Simulation summary

[PBEsol+SOC] Cr2PdTe6 (space group P-31m), at 4 GPa: magnetic moment = 0.5 μB/atom
[r²SCAN] cubic ScHfIrCo (space group F-43m): magnetic moment = 0.3 μB/atom
[mTASK] tetragonal FeNi2Ga (space group P4/mmm): magnetic moment = 1.0 μB/atom [experiment: FeNi2Ga (orthorhombic martensite): saturation moment per atom 0.792 μB (5 K)]
[SOGGA] rhombohedral potassium hexafluoroosmate(V) (KOsF6) (space group R-3): magnetic moment = 0.4 μB/atom
[LDA] rutile VO2 (space group P42/mnm), -2.25% uniaxial strain along [110]: magnetic moment = 0.3 μB/atom
[PBEsol] orthorhombic MoWAl2Co4 (space group Amm2), cell parameters taken from MoWIr2Co4: magnetic moment = 0.1 μB/atom
[r2SCAN+D3(BJ)-ATM] monoclinic C14H20CuF12N2O2 (space group P2/c), pressurized to 1.5 GPa: magnetic moment = 0.0 μB/atom
[rev-vdW-DF2] monoclinic BiVSe4 (space group C2/m), cell parameters taken from BiTaSe4: magnetic moment = 0.1 μB/atom